DFT results

- orthorhombic Na₂AuBi(310) (Cmcm, No. 63), outermost layer Bi, subsurface Na: r2SCAN+rVV10 outward relaxation of surface Bi atoms relative to the slab center 0.16 Å
- zinc blende GaAs (F4̄3m, No. 216), Se(As)–C(As): hybrid DFT (HSE06) μ_spin(q = 0) 0 μB
- monoclinic NH₄Ga(NH₃)F₄(110) (C2/m, No. 12), outermost layer H, subsurface H and NH₂: r2SCAN+rVV10 outward relaxation of surface H atoms relative to the slab center -0.53 Å
- Ta3N5 (Cmcm), (110) surface, ending in 2 N over N: DFT (r2SCAN) outward relaxation of surface N atoms relative to the slab center 0.00 Å
- stannite Cu₂HgGeS₄, point defect F(S): r2SCAN with HSE06 band edges trap level Et − Ev (-/+) 0.94 eV, trap depth Ec − Et (-/+) 0.15 eV
- monoclinic MnPS₃(011) (C2/m, No. 12), outermost layer a half-occupied layer of S, subsurface a half-occupied layer of S, MnP, a half-occupied layer of S and 2 S: r2SCAN+rVV10 mean of the two principal surface stresses (tension positive) 0.2 N/m
- delafossite LaCuO2 (R-3m), interstitial H, in the growth that favours it most: r2SCAN with HSE06 band edges (remark: further charges may be stable) defect formation energy E^f for a mid-gap Fermi level 1.79 eV
- cubic Ba₂TiSnO₆ (Fm3̄m, No. 225), point defect N(O): r2SCAN with HSE06 band edges trap level Et − Ev (0/+) 1.37 eV, trap depth Ec − Et (0/+) 3.12 eV, trap level Et − Ev (-/0) 1.81 eV, trap depth Ec − Et (-/0) 2.68 eV
- cubic GaAl₃N₄ (P4̄3m, No. 215), point defect V(Al): hybrid DFT (HSE06) trap level Et − Ev (3-/2-) 3.19 eV, trap depth Ec − Et (3-/2-) 1.44 eV
- beta-GaAlO₃, point defect V(Al): r2SCAN with HSE06 band edges trap level Et − Ev (3-/2-) 2.77 eV, trap depth Ec − Et (3-/2-) 2.37 eV
- InGaZnO4 (P2/m), N on O's site next to a vacancy of Zn, an ordered alloy: DFT (r2SCAN) (remark: the host may rearrange around N_O–v_Zn(+1); N_O–v_Zn can rearrange into a lower defect; the host may rearrange around v_Zn(+1); a lower state of v_Zn(+1) may be missing) binding energy of the complex (positive = bound) for N(O)⁰ + V(Zn)⁺ -> (N(O)–V(Zn))⁺ 3.14 eV
- monoclinic Sn₂TeSe₆ (C2/m, No. 12), point defect Te(Sn), at the chemical potential limit most favorable to the defect: r2SCAN+rVV10 with HSE06 band edges (remark: further charges may be stable) defect formation energy at the valence band maximum (q = 0) 0.03 eV
- InSbS3 (Pnma), S on In's site: r2SCAN+rVV10 with HSE06 band edges ZPL (h⁺ capture at q = 0) 1.40 eV, structural relaxation energy after a defect of charge 0 captures a hole 0.77 eV, average phonon energy for hole capture in charge state 0 15 meV, lower bound on the HR factor for hole capture at charge 0 50.0, classical barrier for nonradiative hole capture in charge state 0 0.13 eV, PL band maximum ħω_max for radiative capture of a VBM hole in charge state 0 0.63 eV
- monoclinic ZrO₂, Hᵢ–N(O): hybrid DFT (HSE06) μ_spin(q = +2) 0 μB, μ_spin(q = 0) 0 μB, μ_spin(q = -2) 0 μB
- trigonal Sc₆O(0001) (P3̄1m, No. 162), outermost layer a half-occupied layer of O, subsurface 3 Sc: DFT (r2SCAN) surface energy 1.28 J/m2
- orthorhombic EuNiSi₂(010) (Cmcm, No. 63), outermost layer Eu, subsurface Si: DFT (r2SCAN) work function 1.97 eV